Simulation summary

Ge1 Li2 Se3 in Imm2, no. 44, bands: hse06, direction: fastest, kelvin: 300, field: 100, length: 50, deformation: 0.5 by ensemble Monte Carlo (on r2SCAN's valleys corrected by HSE06, with an input set by hand) (remark: with an input chosen by hand, with couplings borrowed from higher states) → electron drift velocity v_d at E = 100 kV/cm 1.63 10⁷ cm/s, electron ⟨E⟩ at 100 kV/cm 0.214 eV, transient electron drift velocity averaged over the initial 50 nm at 100 kV/cm 1.48 10⁷ cm/s, Monte Carlo electron mobility along the field 230 cm2/V·s